First-principles data

ordered Sn0.8Ge0.2Se [I4] / r2SCAN+rVV10 / electrons per atom (filled shells, Se 4p): 4.5 / band centre from the valence band top (filled shells, Se 4p): -3.50 eV
C14H12O8S [P-1] / r2SCAN+rVV10 / mean Bader basin volume (C): 8.0 Å³ / mean Bader basin volume (H): 5.8 Å³ / mean Bader basin volume (O): 14.6 Å³ / mean Bader basin volume (S): 12.9 Å³
SnNi4As3 [Imm2] / DFT-r2SCAN / absorption of a small sphere in water (400 to 700 nm): 20 μm²/μm³ / absorption of a small sphere in water (700 to 1350 nm): 4.7 μm²/μm³
MoB3 [R-3m] / DFT-r2SCAN / field gradient Vzz (Mo): 3.91 ×10²¹ V/m² / field gradient's asymmetry (Mo): 0.00 / quadrupole coupling size (Mo): 2.08 MHz / highest NQR line (Mo): 0.624 MHz / field gradient Vzz (B): 0.71 ×10²¹ V/m² / field gradient's asymmetry (B): 0.22
PdSc3 [Cmcm] / DFT-r2SCAN / resistivity times mean free path along worst axis: 75.9 ×10⁻¹⁶ Ω m² / spin polarisation of current: 7 %
GaSCl [Pmn21] / DFT-HSE06 / theoretical band gap: 4.40 eV
NiMgYbH4 [P213] / DFT-r2SCAN / electron density of states mass: 5.5 m_e / effective density of conduction states at 300 K: 3.3e+20 per cm³ / distance to the next conduction band: 0.00 eV / distance to the next valence band: 0.00 eV
InRhMg [P42/mmc] / DFT-r2SCAN / permittivity at 633 nm (ε1): -3.4 / permittivity at 633 nm (ε2): 7.7
AgFr5PoO2 [P4/mmm] / r2SCAN+rVV10 / mean Bader basin volume (Fr): 43.4 Å³ / mean Bader basin volume (Ag): 32.6 Å³ / mean Bader basin volume (Po): 64.8 Å³ / mean Bader basin volume (O): 16.9 Å³
Mo2AcNaO8 [I-4] / DFT-r2SCAN / mean Bader basin volume (Na): 9.1 Å³ / mean Bader basin volume (Ac): 20.8 Å³ / mean Bader basin volume (Mo): 10.0 Å³ / mean Bader basin volume (O): 15.6 Å³
TaVNi [Amm2] / DFT-r2SCAN / states at the Fermi level: 0.86 per eV per atom
LaNi9Ge4 [I4/mcm] / DFT-r2SCAN / electrons per atom (filled shells, Ge 4s): 1.4 / band centre from the Fermi level (filled shells, Ge 4s): -9.69 eV / electrons per atom (filled shells, Ge 4p): 3.1 / band centre from the Fermi level (filled shells, Ge 4p): -4.37 eV
Mg2CuGe2 [C2/m] / DFT-r2SCAN / absorption of a small sphere in water (400 to 700 nm): 8.4 μm²/μm³ / absorption of a small sphere in water (700 to 1350 nm): 6.6 μm²/μm³
La2Ag3AuAl4 [P-4m2] / DFT-r2SCAN / elastic constant (C11): 139 GPa / elastic constant (C12): 46.9 GPa / elastic constant (C13): 72.6 GPa / elastic constant (C33): 117 GPa / elastic constant (C44): 45.8 GPa / elastic constant (C66): 29.3 GPa
Cu4Au3Al4 [I4/mmm] / DFT-r2SCAN / elastic constant (C11): 160 GPa / elastic constant (C12): 148 GPa / elastic constant (C13): 108 GPa / elastic constant (C33): 275 GPa / elastic constant (C44): 74.9 GPa / elastic constant (C66): 54.5 GPa
CrO(OH) [R3m] / r2SCAN+U+rVV10 / magnetic moment: 0.00 μB/atom